Computed values

formula; space group; system; method; remark; total magnetic moment per atom [Bohr magnetons per atom]; observed
γ-nickel; -; -; DFT (LDA); -; 0.62; saturation moment per atom = 0.606 μB (extrapolated to 0 K)
tetragonal PtCo4Mn5; P4/mmm, no. 123; -; DFT-PBE; -; 2.07; -
CoCrO4; Cmcm; -; DFT-PBEsol; -; 0.11; -
orthorhombic MnCrSe2; Imm2, no. 44; on the lattice of CrMnTe2; DFT (LDA); -; 2.06; -
rhombohedral V2Na2O3S3; R3, no. 146; on the lattice of Na2Ta2O3S3; DFT-PBE; doubtful; 0.24; -
GaVSe4; Cmmm; -; PBE+U; -; 0.14; -
tetragonal TiCrCN; P4/mmm, no. 123; -3% uniaxial strain along [100], other dimensions held; DFT-PBEsol; not the ground state; 0.45; -
orthorhombic In4Fe2Sc5; Pbam, no. 55; -; DFT-PBE; -; 0.17; -
Hf3VS8; P-3m1; +2% biaxial strain in the (0001) plane, other dimensions held; DFT (LDA); -; 0.08; -
cubic Pt6FeMn; Fm-3m, no. 225; -; DFT-PBE; -; 1.08; -
hexagonal iron monoantimonide; P6_3/mmc, no. 194; -; DFT-r2SCAN; -; 1.15; -
TiMoN2; P3m1; -; DFT-PBEsol; -; 0.06; -